## Na4Sc3RuO8 (R-3m)
r²SCAN results
average Na Bader charge: 0.86 e
average Sc Bader charge: 2.05 e
average Ru Bader charge: 1.41 e
average O Bader charge: -1.37 e

## cesium cerium tin sulfide (Cs3Ce3SnS8) (No. 166)
r2SCAN+rVV10 results
average Cs Bader charge: 0.81 e
average Ce Bader charge: 1.92 e
average Sn Bader charge: 1.49 e
average S Bader charge: -1.21 e

## C15H11NS (Cmc21)
r2SCAN+rVV10 results
average H Bader charge: 0.05 e

## intermetallic LaY2Mg (No. 99)
r²SCAN results
average La Bader charge: 0.24 e
average Y Bader charge: 0.34 e
average Mg Bader charge: -0.77 e

## C22H30O4S2Si2 (No. 2)
r2SCAN+rVV10 results
average H Bader charge: 0.04 e

## LaCeCu2O2S2 (No. 99)
r²SCAN results
average La Bader charge: 2.04 e
average Ce Bader charge: 2.02 e
average Cu Bader charge: 0.43 e
average O Bader charge: -1.32 e
average S Bader charge: -1.14 e

## intermetallic CrNiAl12 (No. 38)
r²SCAN results
average Al Bader charge: 0.57 e

## iron cobalt silicide (FeCoSi) (No. 164)
r²SCAN results
average Fe Bader charge: 0.11 e
average Co Bader charge: -0.36 e
average Si Bader charge: 0.26 e